{"compound": "Cu2HfSe3", "space_group": "#11", "method": "M06-SX", "theoretical bandgap [eV]": 1.34}